| formula | space group | case | functional | DOS within ~0.2 eV of EF [states/eV per atom] |
|---|---|---|---|---|
| Zr3RhNi2Ga3 | P-62m | (10-10) surface, 17.9 Å film | vdW-DF2 | 0.765 |